Task: estimate the evGW0@r²SCAN result for In2MgO6Sn (space group #164).
Answer: onset energy of strong light absorption (abs. coeff. 10/μm) 3.579 eV, optical reflectivity at a wavelength of 589 nm 12.17 %, RI at 589 nm 2.056, extinction coefficient k at 589 nm 0.155, RI at 193 nm 1.956 and extinction coefficient k at 193 nm 0.536

Q: What does HSE06 hybrid DFT give for magnesium aluminium oxide spinel (+1.5% uniaxial strain along [111], other dimensions held)?
A: The mean NN distance is 1.927 Å, the min. Al–1NN distance is 1.919 Å and the first-shell Al bond distance (max.) is 1.928 Å.